formula, system, theory, remark, result
HCl adsorbed on α-cristobalite SiO2(101) with 4.9 F per nm², "molecular adsorption, coverage 0.61 nm⁻²", r2SCAN+rVV10, not checked against measurements, adsorption energy (negative if bound) -0.23 eV
"AlMe2(OiPr) adsorbed on hydroxylated monoclinic HfO2(-111), with 2.3 terminal OH and 2.3 bridging OH per nm²", "molecular adsorption, coverage 0.76 nm⁻²", rev-vdW-DF2//r2SCAN+rVV10, "not checked against measurements; counts from the monomer, though the vapour can be largely dimers", adsorption energy (negative if bound) -2.63 eV
WCl5 adsorption complex on clean W(110), "molecular adsorption, coverage 0.88 nm⁻²", r2SCAN+rVV10, "this method missed its lab check; at best metastable, as a reacted form is lower in r2SCAN+rVV10", adsorption energy (negative if bound) -5.84 eV
pyrrole adsorbed on β-Si3N4(0001) with 6.0 NH2 and 6.0 NH per nm², "coverage 0.67 per nm², intact", RPBE-D3//r2SCAN+rVV10, not checked against measurements, adsorption energy (negative if bound) -0.56 eV
CH4 adsorbed on bare bixbyite-structured Y2O3(111), "molecular adsorption, coverage 0.52 nm⁻²", RPBE-D3//r2SCAN+rVV10, -, adsorption energy (negative if bound) -0.34 eV
"atomic F adsorbed on fluorinated α-Al2O3(0001), with 15.3 bridging F per nm²", adsorbate density 0.73 nm^-2, r2SCAN+rVV10, "not checked against measurements; the gap nearly closes, so it's sensitive to the cell and method; a bond of the surface opens", adsorption energy (negative if bound) -0.91 eV; adsorption energy using one-half the total energy of free F2 as the zero -0.05 eV
SiH4/Ge(100)-(2×1)-H (one H bonded to each dimer atom), "molecular adsorption, coverage 0.78 nm⁻²", r2SCAN+rVV10, not checked against measurements, adsorption energy (negative if bound) -0.21 eV
SiBrI3 bound to the silicon-terminated (10-11) face of hexagonal-phase MoSi2, -, r2SCAN+rVV10//rev-vdW-DF2, the same calculation in rev-vdW-DF2 missed its lab check, "adsorption energy E_ads (negative = bound) -0.73 eV; formation energy referenced to gas-phase HBr, SiH4, HI and H2 -3.57 eV"
CH3CH2CH3(ads) on CoSi2(111) with Si termination, -, rev-vdW-DF2, this method missed its lab check, adsorption energy E_ads (negative = bound) -0.29 eV; formation energy with CH4(g) and H2(g) as reference states 1.04 eV
"MgCp2 adsorbed on TiN(111), with a full layer of O in the places of the next N", "molecular adsorption, coverage 1.08 nm⁻²", vdW-DF2, not checked against measurements; an idealized termination, adsorption energy (negative if bound) -0.47 eV
CF2 adsorption on GaN(0001) covered by NH2 on 0.75 and NH3 on 0.25 of the top Ga atoms, "molecular adsorption, coverage 0.95 nm⁻²", HSE06-D3//r2SCAN+rVV10, "not checked against measurements; the slab has an unscreened polarization field; at best metastable, as a reacted form is lower in r2SCAN+rVV10", adsorption energy (negative if bound) -0.70 eV
ZnEt2 adsorbed on bare rutile SnO2(110), "coverage 0.78 per nm², intact", RPBE-D3//r2SCAN+rVV10, "not checked against measurements; the gap nearly closes, so it's sensitive to the cell and method; depends on the slab's thickness; at best metastable, as a reacted form is lower in r2SCAN+rVV10", adsorption energy (negative if bound) -1.09 eV